[DFT (r2SCAN)] CeRu2B2 (space group Fddd), (111) surface, ending in Ce over B: outward displacement of the outermost Ce atoms relative to the slab centre = -0.07 angstrom
[r2SCAN+rVV10 with HSE06 band edges] tetragonal CdZnTe2 (space group I-42d), Cd on the Zn site (Cd_Zn), growth conditions giving the lowest defect formation energy: defect formation energy of the 0 charge state for EF at the valence band edge = 0.07 eV
[r2SCAN+rVV10 with HSE06 band edges] rhombohedral Cd4SeS3 (space group R3m), S on the Se site (S_Se), growth conditions giving the lowest defect formation energy: defect formation energy of the +1 charge state for EF at the valence band edge = 0.37 eV, defect formation energy of the 0 charge state for EF at the valence band edge = -0.07 eV
[hybrid DFT (HSE06)] trigonal CaZn7O8 (space group P3m1), (11-20) surface plane, O termination above Zn4O2, from the bulk band edges: E_vac − E_VBM = 7.21 eV